At the GGA-PBEsol level, YPtGe3 (I4mm) shows an E$_{form}$ of -0.6 eV per atom.

At the LDA level, TiZn2Si (P4/mmm) shows an E$_{form}$ of -0.4 eV per atom.

According to rSCAN, Pt$_{3}$Cu$_{2}$ (P-3m1, No. 164) has an E$_{form}$ of 0.1 eV per atom.

At the r2SCAN+D3(BJ)-ATM level, Zn$_{4}$CdSe$_{4}$Te (Cm, No. 8) (remark: doubtful: it includes the strain energy of another functional's geometry) shows an E$_{form}$ of -0.7 eV per atom.

According to AM05, NiCo2In3 (P4/mmm) has an E$_{form}$ of 0.1 eV per atom.

At the BLYP level, Lu$_{2}$NSeF (C2/m, No. 12) (remark: doubtful: it includes the strain energy of another functional's geometry) shows an E$_{form}$ of -2.3 eV per atom.

At the SOGGA level, TaHf$_{3}$C (Pm-3m, No. 221) shows an E$_{form}$ of -0.2 eV per atom.

At the PET-MAD-S 1.6 (machine-learned potential) level, ScTaMo4 (F-43m) shows an E$_{form}$ of 0.0 eV per atom.

According to HSE06+D3(BJ), PtSn$_{2}$S$_{3}$Se$_{3}$ (P3m1, No. 156) has an E$_{form}$ of -0.5 eV per atom.

At the r2SCAN+rVV10 level, SnZrHf$_{2}$Se$_{4}$S$_{4}$ (C2/m, No. 12) shows an E$_{form}$ of -1.4 eV per atom.

According to LDA, RbTlTe (R3m) (remark: doubtful: it includes the strain energy of another functional's geometry) has an E$_{form}$ of -0.6 eV per atom.

At the r2SCAN+D3(BJ)+SOC level, K$_{3}$H$_{2}$F (P-3m1, No. 164) shows an E$_{form}$ of -1.2 eV per atom.

According to HSE, Pb$_{2}$SrBaO$_{6}$ (Imm2, No. 44) has an E$_{form}$ of -1.7 eV per atom.

At the LDA level, Ca$_{2}$N$_{2}$S (C2/c, No. 15) shows an E$_{form}$ of -1.4 eV per atom.

At the BLYP level, ZnIrHfMg (F-43m, No. 216) shows an E$_{form}$ of -0.6 eV per atom.

At the r²SCAN level, SnZn$_{2}$SiAsP$_{3}$ (P1, No. 1) shows an E$_{form}$ of -0.3 eV per atom.